First-principles data

In5Te6Cl3 (Pm) by r2SCAN+rVV10 => net moment 0.00 μB/atom
LuBr3 (R-3) by HSE06+D3 => net moment 0.00 μB/atom
LiCaBiSe3 (Cm) by r2SCAN+rVV10 => net moment 0.00 μB/atom
Cs3VS4 (No. 62) by r2SCAN+rVV10 => net moment 0.00 μB/atom
Ba2HOBr (No. 67) by r2SCAN+rVV10 => net moment 0.00 μB/atom
LiCu9Zn7Al2 (No. 160) by r2SCAN meta-GGA => net moment 0.00 μB/atom
Hg3(SCN)Cl2 (No. 139) by r2SCAN meta-GGA => net moment 0.00 μB/atom
CaAgCl3 (No. 161) by r2SCAN+rVV10 => net moment 0.00 μB/atom